{"compound": "ordered GeSe0.25S0.75", "space_group": "P-1", "system": "Te_S defect, chemically ordered alloy, 2i site, 3 Ge neighbors, mean bond length 2.43 Å", "method": "DD-RSH-CAM", "dNN(Te–Ge) at q = 0 [Å]": 2.71, "displacement of Te from the lattice site in charge state 0 [Å]": 0.21}